Computed values

crystal & symmetry & theory & result \\
\hline
Rh6GeSi & P4/mmm & r2SCAN+rVV10 & density of states within about 0.2 eV of the Fermi level 1.055 states/eV per atom \\
L21 Rh2CuSn & - & PET-OMat-S (machine-learned potential) & energy of formation -0.34 eV per atom \\
Cd5S4Te & R3m & Stillinger-Weber (force field) & volume 26.5 Å³ per atom \\
Al2AsSb & P3m1 & PET-MAD-S 1.6+D3(BJ) (machine-learned potential) & volume 25.8 Å³ per atom \\